Simulation summary

* WMoS4 (space group P-6m2): PBE+D3(BJ) cell volume per atom 17.3 Å3/atom